We ran HSE06 ΔSCF on r2SCAN+rVV10 geometries on an O atom (bonded to C, and to Hf of the surface; accepting an H bond from O) of intact adsorbed acetylacetone (enol) on clean m-HfO2(001) (at a coverage of 0.95/nm²) (remark: its lab check passed, but had no case like this; the surface is metastable, as it has a lower form; at best metastable, as a reacted form is lower; a bond of the surface opens) and found that its O 1s BE (vs. E_vac of the adsorbate-free surface, one-point calibration to experiment) is 537.37 eV and its XPS chemical shift of O 1s from the substrate component is 1.32 eV.
When the reaction Hf(OtBu)4 → C16H35HfO4* + H* (by C-H scission; Hf(OtBu)4 = tetrakis(tert-butoxo)hafnium) at a full inhibitor layer of butanal (bound by butanal → C4H7O* + ½ H2; 4.0 per nm²) on bare W(110) (1.48 nm² cell) is calculated with r2SCAN+rVV10, the partial charge of the reacting W atom at the transition state from Bader analysis is 0.32 e, the partial charge of the reacting C atom at the transition state from Bader analysis is -0.31 e and the partial charge of the reacting H atom at the transition state from Bader analysis is -0.22 e.
We ran r²SCAN on O_C–O_C in 4H-SiC (space group P6_3mc) (4H polytype, charge 0, C1 symmetry, local vibrational mode: the highest of 2, mainly a stretch of Si-O) (remark: may lie within the host's longitudinal optical band) and found that its fraction of the mode's kinetic energy on a nearby C atom is 0.56, its modal KE fraction on the defect O with the smaller d_min(O–Si) is 0.28, its squared amplitude of the normalized mass-weighted eigenvector on a Si atom 1.67 Å from the defect O is 0.05 and its angle of the mode eigenvector to the c axis at the defect oxygen atom lying closer to its nearest silicon neighbour is 82 °.
We ran r2SCAN+rVV10 on a freestanding Hf0.5Zr0.5O2 membrane with (112) faces and 8 cation layers, derived from the tetragonal P42/nmc polymorph (uncapped, 1×2 surface supercell, Hf and Zr each occupying every other cation plane, face indexed on a 3.6 × 3.6 × 5.2 Å lattice) (remark: not checked against measurements; the film left that phase as it relaxed, and what it became depends on the search) and found that its ⟨d_bond⟩ in cation layer 1 from the surface (both faces averaged) is 2.068 Å, its ⟨d_bond⟩ in cation layer 2 from the surface (both faces averaged) is 2.131 Å, its ⟨d_bond⟩ in cation layer 3 from the surface (both faces averaged) is 2.134 Å and its ⟨d_bond⟩ in cation layer 4 from the surface (both faces averaged) is 2.138 Å.
We ran ωB97X-D3(BJ) on gaseous BH2(NMe2) (name: (dimethylamino)borane) and found that its ZPVE is 2.872 eV.
When a free-standing (111) film of 5 cation layers cut from polar orthorhombic (Pca21) ZrO2 (polar axis c, with 1 H2O taken up on each face and 1 × (H⁺ taken off on the positive face and H⁺ added on the negative face) per 46 Å² cell) is calculated with LDA on r2SCAN+rVV10 geometries (remark: not checked against measurements; sensitive to the arrangement of H), the vacuum-level shift on going from the negatively to the positively polarised face is 0.06 eV.
We ran DFT-LDA on (Zn, V)-codoped w-AlN with Zn on 16.7% and V on 8.33% of cation sites (zero external stress, random alloy modelled by one Al36Zn8V4N48 SQS) (remark: the gap is narrow, which makes responses unsure) and found that its longitudinal wave velocity along the c axis at constant electric displacement is 9.50 km s⁻¹.
We ran r²SCAN on Ag segregant at the Σ3 (112)[1-10] STGB in bcc Mo (solute on the most highly compressed Mo site, 0.73 nm² of boundary per solute atom) (remark: this method missed its lab check) and found that its energy of the segregated solute minus that of the solute on a substitutional site in bulk Mo is 0.00 eV.